At the PBE0@PBE level, the neutral Ta vacancy (V_Ta) in NaGeTaO5 in C2/c, #15 (32-atom simulation cell) shows a calculated electronic gap between occupied and empty levels of 2.429 eV, a total magnetic moment per cell of 5 μB and a highest spin magnetic moment among all atomic sites of 0.693 μB.
According to PBE0, a neutral P vacancy (site 1 of 2) in Al3P2As in P3m1 (24-atom cell) has a calculated electronic gap between occupied and empty levels of 0.000 eV.
At the DFT (PBEsol) level, Sb substituting for Ti in a sheet of TiS2 (1 in 12) shows a calculated electronic gap between occupied and empty levels of 0.000 eV.
According to TPSS, the neutral Ge vacancy (V_Ge) in GeSi5 in Imm2, #44 (30-atom simulation cell) has a calculated electronic gap between occupied and empty levels of 0.000 eV.
According to r2SCAN meta-GGA, an Al-on-Si substitution (Al_Si) in Mg2GeSiO6 in R3, #146 (1 of 4 replaced) has a calculated electronic gap between occupied and empty levels of 0.000 eV.
According to PW91, a Pb-on-Ga substitution (Pb_Ga) in zinc-blende GaSb in F-43m, #216 (1 of 16 replaced) has a calculated electronic gap between occupied and empty levels of 0.000 eV.
According to HSE06 hybrid DFT, a Ba-on-K substitution (Ba_K) in Pd2KO3 in R-3m, #166 (1 of 8 replaced) has a calculated electronic gap between occupied and empty levels of 1.135 eV, a total magnetic moment per cell of 1 μB and a highest spin magnetic moment among all atomic sites of 0.571 μB.
According to r2SCAN meta-GGA, a neutral Sb-on-Co antisite defect (Sb_Co) in skutterudite CoSb3 (32-atom simulation cell) has a calculated electronic gap between occupied and empty levels of 0.000 eV.
According to DFT (PBE), a Sn-on-Ga substitution (Sn_Ga) (site 2 of 2) in AlGa2In3N6 in P3m1, #156 (1 of 6 replaced) has a calculated electronic gap between occupied and empty levels of 0.000 eV.
At the optB88-vdW level, a P-on-Si substitution (P_Si) (site 1 of 3) in Ge5Si3 in Cm, #8 (x_P = 8.33%) shows a calculated electronic gap between occupied and empty levels of 0.000 eV.
According to WC, GaIn4As5 in R3m, #160 has a calculated electronic gap between occupied and empty levels of 0.000 eV.
At the HSE03 level, a neutral As self-interstitial (As_i) in CuAu-I AlInAs2 (32-atom simulation cell) (remark: doubtful: the step to a band edge, which was taken from another method's bands, may not hold here) shows a calculated electronic gap between occupied and empty levels of 0.133 eV.
According to DFT (PBE), a Bi-on-As substitution (Bi_As) (next to 4 Ga) in AlGa2As3 in P3m1, #156 (1 of 12 replaced) has a calculated electronic gap between occupied and empty levels of 0.071 eV.
According to r2SCAN meta-GGA, AlInSbAs in P3m1, #156 has a calculated electronic gap between occupied and empty levels of 0.000 eV.
At the HSEsol level, Si6CGe5 in Pmm2 (remark: doubtful: the step to a band edge, which was taken from another method's bands, may not hold here) shows a calculated electronic gap between occupied and empty levels of 0.000 eV.
According to TPSS, a neutral P-on-As antisite (site 2 of 3) in In8PAs7 in R3 (32-atom cell) has a calculated electronic gap between occupied and empty levels of 0.000 eV.